Simulation summary

Cu (Fm-3m, no. 225), interstitial H paired with Co substituting for Cu, 108-site supercell, 3.15 Å apart, sharing 3 host neighbours, H beside 6 Cu by RPBE on rescaled r²SCAN geometries (remark: not checked against measurements) → binding energy (positive for attraction) -0.030 eV
Rh (Fm-3m, no. 225), interstitial C paired with interstitial O, 108-site supercell by RPBE on rescaled r²SCAN geometries (remark: not checked against measurements; may not be converged with the cell's size) → binding energy Eb in the most energetically favorable arrangement identified (positive values indicate attraction) 0.025 eV